Computed values

Cr2B3 (Cmcm) by r2SCAN -> crystal density 5.69 g/cm³ [experiment: density = 5.6 g/cm³ (orthorhombic)]
ScRh6P4 (P-6) by r2SCAN (remark: elastically unstable) -> crystal density 8.48 g/cm³